Computed values

We ran r2SCAN+rVV10 on the Ta2O5(100)/1L WS2 interface (remark: this method missed its lab check) and found that its electronic permittivity of the film along the normal is 5.12.
When the epitaxial SrZr0.75Ti0.25O3/Ge(001) interface, with 0 added O atoms is calculated with r2SCAN+rVV10 (remark: not checked against measurements), the electronic permittivity of the film along the normal is 4.48.
We ran r2SCAN+rVV10 on the rhombohedral Ga2O3(0001)/Pt(111) interface (remark: this method missed its lab check) and found that its electronic permittivity of the film along the normal is 3.94.
When the rhombohedral LaAlO3(01-12)/Nb(100) interface, which rearranged is calculated with r2SCAN+rVV10 (remark: this method missed its lab check), the electronic permittivity of the film along the normal is 4.43.
We ran r2SCAN+rVV10 on the trigonal La2O3(0001)/Nb(111) interface (remark: this method missed its lab check) and found that its electronic permittivity of the film along the normal is 4.42.
When P21/c La2SiO5(010) on P63/mmc Ru(0001) is calculated with r2SCAN+rVV10 (remark: this method missed its lab check), the electronic permittivity of the film along the normal is 3.66.
We ran r2SCAN+rVV10 on the hexagonal BN(0001)/Au(111) interface (remark: this method missed its lab check) and found that its electronic permittivity of the film along the normal is 2.73.
We ran r2SCAN+rVV10 on Fm-3m BaF2(111) on Fm-3m Ag(111) (remark: this method missed its lab check) and found that its electronic permittivity of the film along the normal is 2.30.